Compound	Symmetry	System	Theory	Remark	Result
MoCo$_{2}$Ni	I-4m2, No. 119	-	hybrid DFT (HSE06)	doubtful: it includes the strain energy of another functional's geometry	energy of formation 0.10 eV per atom
WTi2VC4	R3m	(11-20) surface, 4.5 Å film	SOGGA	-	work function 4.21 eV
V$_{8}$N	P4$_{2}$/mnm, No. 136	-	GAM	-	density of states within about 0.4 eV of the Fermi level 1.106 states/eV per atom
Hf$_{5}$Ge$_{3}$	P6$_{3}$/mcm, No. 193	substitutional Pb impurity at the Hf site (Pb$_\text{Hf}$) (8-fold site), substituted fraction x = 1/20	rSCAN	-	density of states within about 0.4 eV of the Fermi level 0.495 states/eV per atom
layered LiMoO$_{2}$(10-10)	R-3m, No. 166	8.0 Å thick film	hybrid DFT (HSE06)	doubtful: the cells may differ in a second way, such as a distortion that only some of them made, so their differences needn't come from the stated change	density of states within about 0.2 eV of the Fermi level 0.124 states/eV per atom
AuCoS$_{2}$	R-3m, No. 166	substitutional Mn impurity at the Co site (Mn$_\text{Co}$), substituted fraction x = 1/7	vdW-DF	doubtful: the moment doesn't fit the electron count, so bands are partly filled on this k-mesh	net spin moment of the cell 3.556 μB; largest spin moment on one atom 3.334 μB
UO$_{2}$F$_{2}$	R-3m, No. 166	two-dimensional (2D) nanosheet, thickness of 3 layers	rVV10	-	electron affinity 6.78 eV
La$_{3}$Ag$_{5}$Zn$_{6}$	C2/m, No. 12	-	rVV10	-	density of states within about 0.4 eV of the Fermi level 0.605 states/eV per atom
RbSbTe$_{2}$	R3m, No. 160	-	hybrid DFT (HSE06)	-	mean electron mass 0.16 electron masses
Hf2TiPt9	P4/mmm	neutral Hf vacancy, 48-atom cell, from the pure elements	r²SCAN+D3(BJ)-ATM+SOC	doubtful: it includes the strain energy of another functional's geometry	defect formation energy 4.10 eV
Zr$_{3}$S$_{3}$Se$_{2}$Te	P3m1, No. 156	substitutional Sb impurity at the Zr site (Sb$_\text{Zr}$) (next to 6 S), substituted fraction x = 1/12	PET-MAD-S 1.6 (machine-learned potential)	doubtful: it includes the strain energy of another functional's geometry	substitution energy 4.88 eV
Co$_{3}$PdNi$_{2}$(110)	P4/mmm, No. 123	5.3 Å thick film	DFT (r2SCAN)	-	density of states within about 0.2 eV of the Fermi level 0.991 states/eV per atom; spin polarisation near the Fermi level -71.99 %; largest spin moment on one atom 2.212 μB
CsRbPtC$_{2}$(11-20)	P3m1, No. 156	11.0 Å thick film	MS2	-	ionization potential 1.88 eV
Pd$_{3}$In$_{2}$S$_{2}$	R-3m, No. 166	substitutional Se impurity at the S site (Se$_\text{S}$), substituted fraction x = 1/8	r²SCAN+rVV10	-	substitution energy 0.26 eV
La$_{2}$Zn$_{3}$GaGe$_{4}$	P-4m2, No. 115	neutral Ga on the Ge site (Ga$_\text{Ge}$) (site 2 of 3), supercell of 30 atoms	DFT (PBEsol)	-	density of states within about 0.4 eV of the Fermi level 0.342 states/eV per atom
CsMgTlTe$_{2}$	C2/m, No. 12	-	DFT (r2SCAN)	-	lattice constant a 19.42 Å; lattice constant b 4.718 Å; lattice constant c 10.35 Å; density 4.974 g/cm³; mean distance to the nearest neighbour 3.094 Å; β of the conventional cell 119.6 °